DFT results

At the r2SCAN+rVV10 level, a shorted capacitor of polar (Pca21) Hf0.5Zr0.5O2 (111) between Ru(0001) electrodes (6 cation planes thick, ordered alloy, hcp Ru strained to fit the film, abrupt single-domain model, polarization counted from cubic fluorite, with Y in place of all the outermost cations and 1/2 O removed for each outermost cation at its top interface) (remark: not checked against measurements) shows a difference between the polarities in the two interfaces' mean electron barrier (polarized up minus down) of -0.35 eV, an energy difference between the polarities (polarized up minus down) of -0.18 J/m² and a voltage on the top electrode that makes both polarities equally stable (to first order) of 0.29 V.
At the LDA on r2SCAN+rVV10 geometries level, the short-circuited Mo(110)/Pca2_1-Hf0.5Zr0.5O2(001)/Mo(110) heterostructure (8 cation planes thick, ordered alloy, bcc Mo strained to fit the film, abrupt single-domain model, polarization counted from cubic fluorite, with 1/6 O added for each outermost cation at its top interface) (remark: not checked against measurements) shows a difference between the polarities in the two interfaces' mean electron barrier (polarized up minus down) of 0.09 eV and an energy difference between the polarities (polarized up minus down) of -0.07 J/m².
At the RPBE on r2SCAN+rVV10 geometries level, the short-circuited W(110)/Pca2_1-Hf0.5Zr0.5O2(001)/W(110) heterostructure (8 cation planes thick, ordered alloy, bcc W strained to fit the film, abrupt single-domain model, polarization counted from cubic fluorite, with Ta in place of all the outermost cations and 1/2 O added for each outermost cation at its top interface) (remark: not checked against measurements) shows a difference between the polarities in the two interfaces' mean electron barrier (polarized up minus down) of -0.55 eV and an energy difference between the polarities (polarized up minus down) of -0.16 J/m².
At the r2SCAN+rVV10 level, a tetragonal PbTiO3(001) thin film (space group P4mm) with platinum (001) top and bottom electrodes shorted together (17 cation planes thick, ending in PbO, fcc Pt strained to fit the film, single domain, with Ba in place of all the outermost cations at its top interface) (remark: not checked against measurements; carriers spilled into the film in r2SCAN+rVV10, so barriers and fields reflect a pinned band edge, not the interface; an interface reacted) shows a difference between the polarities in the two interfaces' mean electron barrier (polarized up minus down) of -0.70 eV and a voltage on the top electrode that makes both polarities equally stable (to first order) of -0.03 V.
According to r2SCAN+rVV10, a shorted metal-ferroelectric-metal structure of Pca2_1 Hf0.5Zr0.5O2(001) with Ti-terminated TiN(111) as top and bottom electrodes (8 cation planes thick, ordered alloy, rock-salt TiN strained to fit the film, abrupt single-domain model, polarization counted from cubic fluorite, with 1/6 O removed for each outermost cation at its top interface) (remark: not checked against measurements; a band edge is near the Fermi level in r2SCAN+rVV10, so carriers may spill into the film) has a difference between the polarities in the two interfaces' mean electron barrier (polarized up minus down) of -0.09 eV.
According to TASK on r2SCAN+rVV10 geometries, a shorted capacitor of tetragonal (P4mm) BaTiO3 (001) between RuO2-ended SrRuO3(001) electrodes (17 cation planes thick, ending in BaO, cubic perovskite SrRuO3 strained to fit the film, abrupt single-domain model, with Sr in place of all the outermost cations at its top interface) (remark: not checked against measurements; sensitive to spin) has a difference between the polarities in the two interfaces' mean electron barrier (polarized up minus down) of -0.04 eV.
At the RPBE on r2SCAN+rVV10 geometries level, a shorted capacitor of wurtzite Al0.67Sc0.33N (0001) between Pt(111) electrodes (8 cation planes thick, ordered alloy with zigzag chains of the rarer cation, fcc Pt strained to fit the film, abrupt single-domain model, with 1/3 H added for each outermost cation at its top interface) (remark: not checked against measurements) shows a difference between the polarities in the two interfaces' mean electron barrier (polarized up minus down) of -0.08 eV and an energy difference between the polarities (polarized up minus down) of 0.28 J/m².
At the LDA on r2SCAN+rVV10 geometries level, (0001)-oriented wurtzite Al0.67Sc0.33N between shorted (111)-oriented aluminum electrodes (8 cation planes thick, ordered alloy with zigzag chains of the rarer cation, fcc Al strained to fit the film, abrupt single-domain model, with 1/3 F added for each outermost cation at its top interface) (remark: not checked against measurements; an electrode reconstructed) shows a difference between the polarities in the two interfaces' mean electron barrier (polarized up minus down) of -0.54 eV and an energy difference between the polarities (polarized up minus down) of -0.24 J/m².
At the LDA on r2SCAN+rVV10 geometries level, the short-circuited TiN(111)/wz-Al0.67Sc0.33N(0001)/TiN(111) heterostructure with each electrode terminated by its Ti plane (8 cation planes thick, ordered alloy with zigzag chains of the rarer cation, rock-salt TiN strained to fit the film, abrupt single-domain model, with 1/3 N removed for each outermost cation at its top interface) (remark: not checked against measurements; the electrode is strained by up to 5.6%; a band edge may be pinned at the Fermi level) shows a difference between the polarities in the two interfaces' mean electron barrier (polarized up minus down) of -0.46 eV.
According to LDA on r2SCAN+rVV10 geometries, a tetragonal BaTiO3(001) thin film (space group P4mm) with iridium (001) top and bottom electrodes shorted together (16 cation planes thick, ending in TiO2 below and BaO above, fcc Ir strained to fit the film, abrupt single-domain model) (remark: not checked against measurements; a band edge may be pinned at the Fermi level; carriers spilled into the film in r2SCAN+rVV10, so barriers and fields reflect a pinned band edge, not the interface) has a difference between the polarities in the two interfaces' mean electron barrier (polarized up minus down) of 0.65 eV.